Simulation summary

La6Al11TaO28 (lanthanum aluminum tantalum oxide) (C2) was studied in r2SCAN meta-GGA, where its E_g(+1% in-plane strain) − E_g(unstrained) equals -45 meV.

Within r2SCAN meta-GGA, GaTaO4 (Pnc2) is found to have a formation energy from the elements of -2.66 eV atom⁻¹.

Within r2SCAN meta-GGA, anti-ThCr2Si2-type Er2BiO2 (I4/mmm) is found to have a reflectance contrast between polarisations at 633 nm of 65 points, an imaginary part of the interband dielectric function averaged over 800–2500 nm of 2.3, a mean absorption cross section per unit volume of a small sphere in water at wavelengths from 700 to 1350 nm of 2.32 μm² per μm³ and a mean absorption cross section per unit volume of a small sphere in water at wavelengths from 400 to 700 nm of 28.5 μm² per μm³.

Within HSE06 hybrid DFT, Cs2SiH6 (Fm-3m) is found to have a volume per atom of 17.2 Å3/atom.